GeSc2Te4 in R3m, No. 160 | rVV10 | lowest zone-center optical phonon frequency (negative if imaginary): 27.53 cm^-1
zinc-blende Si0.5Ge0.5 | rSCAN | volume per atom: 21.4 Å³ per atom
BaPbF6 in R-3 | r2SCAN meta-GGA | E_form: -2.97 eV/atom
Sc2ZnAl in P4/mmm | HSE06 hybrid DFT | E_form: -0.47 eV/atom
Na2HgO2 in I4/mmm, -1% uniaxial strain along [100] | DFT (PBEsol) (remark: without LO-TO splitting) | maximum zone-center phonon frequency (no LO-TO splitting): 621 cm^-1
CdRhNiIn in F-43m, No. 216 | rMS-RPBEl | volume per atom: 15.8 Å³ per atom
bcc tantalum metal, shear strain of +6.75% between the [110] and [001] directions | EAM (force field) | E(ε) − E(0): 22.97 meV per atom | shear stress σs: 6.139 GPa
Zn2SnGeAs4 in I-4, No. 82 | DFT (PBEsol) | second-order elastic constant C44: 46.27 GPa | Poisson's ratio νH in the Hill approximation: 0.267 | polycrystalline longitudinal sound velocity: 4.518 km s⁻¹ | polycrystalline shear wave velocity: 2.546 km s⁻¹ | θD from the mean sound velocity: 293.7 K
CsRbCd2P2 in P4mm, No. 99, (001) in-plane biaxial strain of +1.6%, no out-of-plane cell relaxation | HSE06 hybrid DFT (remark: without LO-TO splitting) | maximum zone-center phonon frequency (no LO-TO splitting): 236 cm^-1
InGeGaTe3 in I4mm, No. 107, (100) in-plane biaxial strain of +2%, no out-of-plane cell relaxation | PET-OMat-S (machine-learned potential) | E(ε) − E(0): 5.167 meV per atom | half-trace of the in-plane stress tensor (compression negative): 1.371 GPa
GaAl5PAs5 in P3m1, No. 156, (0001) in-plane biaxial strain of +2.4%, no out-of-plane cell relaxation | GW (G0W0 from r²SCAN) | calculated energy band gap: 2.02 eV
Sc3Ru2Cu in P4/mmm, No. 123, same cell size and shape as Ti3Ru2Cu | rev-vdW-DF2 | DOS within ~0.2 eV of EF: 0.549 states/eV per atom